Simulation summary

According to RPA, Fe3Al2Si4 (Cmcm) (on the r2SCAN structure) has a cohesive energy of 4.42 eV atom⁻¹.

At the r²SCAN+rVV10 level, SiB6 (Pm-3m) shows a cohesive energy of 5.58 eV atom⁻¹.

According to r²SCAN+rVV10, FeBr2 (P-3m1) has a cohesive energy of 3.33 eV atom⁻¹. In experiments on it, the cohesive energy is 3.09 eV per atom (heats of formation).

According to DFT-r2SCAN, LuNi<sub>2</sub>B<sub>2</sub>C (I4/mmm) has a cohesive energy of 6.16 eV atom⁻¹.

At the DFT-r2SCAN level, K<sub>2</sub>AgIn<sub>3</sub>Se<sub>6</sub> (C2/c) shows a cohesive energy of 3.18 eV atom⁻¹.

At the DFT-r2SCAN level, AlB2-type ZrB<sub>2</sub> shows a cohesive energy of 7.09 eV atom⁻¹. Experimentally, it has a cohesive energy of 484.15 kcal/mol, or 6.9983 eV per atom (derived from the formation enthalpy).

At the r²SCAN+rVV10 level, LiBO2 (P21/c) shows a cohesive energy of 5.98 eV atom⁻¹.

At the r²SCAN+rVV10 level, LaV<sub>2</sub>Al<sub>20</sub> (Fd-3m) shows a cohesive energy of 4.09 eV atom⁻¹.

According to DFT-r2SCAN, L12 Fe<sub>3</sub>Pt has a cohesive energy of 5.06 eV atom⁻¹.

According to DFT-r2SCAN, double perovskite Ba<sub>2</sub>NiWO<sub>6</sub> has a cohesive energy of 5.98 eV atom⁻¹.

According to DFT-r2SCAN, β-FeB has a cohesive energy of 5.67 eV atom⁻¹.

According to DFT-r2SCAN, BaMnO<sub>3</sub> (P6<sub>3</sub>mc) has a cohesive energy of 5.36 eV atom⁻¹.

At the r²SCAN+rVV10 level, Bi6Cu3S10I (Pnma) shows a cohesive energy of 3.40 eV atom⁻¹.

At the r²SCAN+rVV10 level, PbO (P4/nmm) shows a cohesive energy of 4.25 eV atom⁻¹. Experimentally, it has a cohesive energy of 3.4214 eV per atom (red, 0 K).

According to r²SCAN+rVV10, 3C-SiC (F-43m) has a cohesive energy of 6.59 eV atom⁻¹. In the lab, it shows a cohesive energy of 6.34 eV per atom (β (cubic)).

According to RPA, 1T-TiS<sub>2</sub> (P-3m1) (lattice parameters and atomic positions from r2SCAN+rVV10) has a cohesive energy of 4.76 eV atom⁻¹. In experiments on it, the cohesive energy is 4.94 eV per atom (heats of formation).

At the DFT-r2SCAN level, cubic LiI shows a cohesive energy of 2.78 eV atom⁻¹. In the lab, it shows a cohesive energy of 128.5 kcal/mol, or 2.786 eV per atom.

According to DFT-r2SCAN, UAs<sub>2</sub> (P4/nmm) has a cohesive energy of 4.62 eV atom⁻¹.

At the r²SCAN+rVV10 level, Pd<sub>2</sub>ZrIn (Fm-3m) shows a cohesive energy of 5.14 eV atom⁻¹.

At the DFT-r2SCAN level, δ-NbNi<sub>3</sub> shows a cohesive energy of 5.38 eV atom⁻¹.

At the DFT-r2SCAN level, skutterudite RhSb<sub>3</sub> shows a cohesive energy of 3.71 eV atom⁻¹.

According to r²SCAN+rVV10, C15 ZrV<sub>2</sub> has a cohesive energy of 5.21 eV atom⁻¹.

At the DFT-r2SCAN level, monoclinic CePO<sub>4</sub> shows a cohesive energy of 6.37 eV atom⁻¹.

According to DFT-r2SCAN, RbTiO(PO4) (Pna21) has a cohesive energy of 5.71 eV atom⁻¹.